Simulation summary

Within r2SCAN, TiSnS2 [R-3m] is found to have a volume of 21.3 Å3/atom.
La2Mn2Ge2N [C2/m] was studied in r2SCAN, where its lowest antisite pair formation energy equals 2.90 eV.